Computed values

Formula	Case	Functional	Remark	Result
Ga-Zn-O in the amorphous phase (Ga:Zn at. ratio 2:1)	O atom (neighbours Zn at 1.86 Å (which has 4 O), Ga at 1.89 Å (5 O), Ga at 1.92 Å (5 O)), defect-free quenched configuration #5, spectral broadening 1 eV, measured ZnO peak used as the energy calibration standard	r²SCAN with a full core hole	such values missed their lab check; a learned potential made the glass	O K-edge onset energy (σ = 0.25 Mb) 532.54 eV; O K-edge XAS centroid (528–548 eV) 538.86 eV; energy position of peak 1 of 3 in the O K-edge X-ray absorption near-edge structure 534.8 eV; hν at the 2nd of 3 O K-edge absorption maxima 537.4 eV; photon energy at the 3rd of 3 O K-edge absorption maxima 544.3 eV
amorphous In-Ga-Zn oxide (In:Ga:Zn = 3:2:1)	O atom (neighbours In at 2.02 Å (which has 5 O), In at 2.06 Å (5 O), In at 2.10 Å (6 O)), defect-free, quenched sample 7, 1 eV broadening, energy scale calibrated to ZnO's measured peak	r²SCAN with half a core hole	such values missed their lab check; a learned potential made the glass	O K-edge onset energy (σ = 0.25 Mb) 531.39 eV; O K-edge XAS centroid (528–548 eV) 538.57 eV; energy position of peak 1 of 4 in the O K-edge X-ray absorption near-edge structure 533.2 eV; hν at the 2nd of 4 O K-edge absorption maxima 536.0 eV; photon energy at the 3rd of 4 O K-edge absorption maxima 538.4 eV; 4th peak energy in O K-XANES (of 4 peaks) 543.8 eV
Ga-Zn-O in the amorphous phase (Ga:Zn at. ratio 1:5)	O atom (neighbours Zn at 1.95 Å (which has 4 O), Zn at 1.95 Å (4 O), Zn at 1.96 Å (4 O), Zn at 2.05 Å (4 O)), defect-free quenched configuration #4, spectral broadening 1 eV, measured ZnO peak used as the energy calibration standard	r²SCAN with half a core hole	such values missed their lab check; a learned potential made the glass	O K-edge onset energy (σ = 0.25 Mb) 532.30 eV; O K-edge XAS centroid (528–548 eV) 538.81 eV; energy position of peak 1 of 2 in the O K-edge X-ray absorption near-edge structure 536.3 eV; hν at the 2nd of 2 O K-edge absorption maxima 538.3 eV
reduced-density amorphous InGaZnO₄ (ρ = 4.75 g cm⁻³)	O atom (of a hydroxyl; neighbours In at 2.18 Å (which has 5 O), In at 2.26 Å (5 O), In at 2.28 Å (5 O); H at 0.999 Å; 1.0 Å from the defect) at interstitial H (charge +1; as a hydroxyl; nearest metals In at 2.5 Å, In at 2.5 Å, Zn at 2.6 Å, In at 2.7 Å and In at 2.7 Å), 1 eV broadening, energies calibrated against the measured ZnO peak	LAK with a full core hole on r²SCAN geometries	such values missed their lab check; a learned potential made the glass	O K-edge onset energy (σ = 0.25 Mb) 533.37 eV; O K-edge XAS centroid (528–548 eV) 539.36 eV; energy position of peak 1 of 2 in the O K-edge X-ray absorption near-edge structure 534.8 eV; hν at the 2nd of 2 O K-edge absorption maxima 538.7 eV
In-Zn-O in the amorphous phase (In:Zn at. ratio 1:5)	O atom (of a hydroxyl; neighbours Zn at 1.94 Å (which has 4 O), Zn at 2.03 Å (4 O), Zn at 2.26 Å (4 O); H at 0.983 Å; 0.98 Å from the defect) at interstitial H (charge +1; as a hydroxyl; nearest metals Zn at 2.2 Å, Zn at 2.4 Å, Zn at 2.4 Å, Zn at 2.7 Å and In at 2.7 Å), 1 eV broadening, energies calibrated against the measured ZnO peak	r²SCAN with half a core hole	such values missed their lab check; a learned potential made the glass; includes a lasting rearrangement of the glass	O K-edge onset energy (σ = 0.25 Mb) 533.19 eV; O K-edge XAS centroid (528–548 eV) 540.10 eV; energy position of peak 1 of 2 in the O K-edge X-ray absorption near-edge structure 539.5 eV; hν at the 2nd of 2 O K-edge absorption maxima 541.6 eV
In-Ga-O in the amorphous phase (In:Ga at. ratio 2:1)	O atom (neighbours In at 2.04 Å (which has 4 O), In at 2.14 Å (6 O), In at 2.22 Å (6 O)), quench 6, defect-free, rearranged to lower energy, 1 eV broadening, energies calibrated to expt. ZnO peak	r²SCAN with half a core hole	such values missed their lab check; a learned potential made the glass	O K-edge onset energy (σ = 0.25 Mb) 530.83 eV; O K-edge XAS centroid (528–548 eV) 538.25 eV; energy position of peak 1 of 3 in the O K-edge X-ray absorption near-edge structure 532.6 eV; hν at the 2nd of 3 O K-edge absorption maxima 538.8 eV; photon energy at the 3rd of 3 O K-edge absorption maxima 544.2 eV
In-Ga-O in the amorphous phase (In:Ga at. ratio 1:5)	O atom (neighbours Ga at 1.79 Å (which has 4 O), Ga at 1.93 Å (5 O), In at 2.17 Å (6 O)), quench 3, defect-free, rearranged to lower energy, 1 eV broadening, energies calibrated to expt. ZnO peak	r²SCAN with a full core hole	such values missed their lab check; a learned potential made the glass	O K-edge onset energy (σ = 0.25 Mb) 532.42 eV; O K-edge XAS centroid (528–548 eV) 538.78 eV; energy position of peak 1 of 3 in the O K-edge X-ray absorption near-edge structure 534.2 eV; hν at the 2nd of 3 O K-edge absorption maxima 538.0 eV; photon energy at the 3rd of 3 O K-edge absorption maxima 541.2 eV
non-crystalline In–Ga–Zn oxide with [In]:[Ga]:[Zn] = 3:1:1	O atom (of a hydroxyl; neighbours In at 2.23 Å (which has 6 O), In at 2.24 Å (6 O), Zn at 2.34 Å (6 O); H at 0.974 Å; 0.97 Å from the defect) at interstitial H (charge +1; as a hydroxyl; nearest metals In at 2.4 Å, Zn at 2.5 Å, Zn at 2.6 Å, In at 2.6 Å and In at 2.6 Å), 1 eV broadening, energies calibrated against the measured ZnO peak	r²SCAN with a full core hole	such values missed their lab check; a learned potential made the glass	O K-edge onset energy (σ = 0.25 Mb) 533.09 eV; O K-edge XAS centroid (528–548 eV) 539.28 eV; energy position of peak 1 of 2 in the O K-edge X-ray absorption near-edge structure 534.9 eV; hν at the 2nd of 2 O K-edge absorption maxima 539.8 eV